L12 Zr3Al(111) surface, film thickness 10.1 Å / DFT-PBEsol / electronic density of states near the Fermi level (within about 0.2 eV): 1.501 states/eV per atom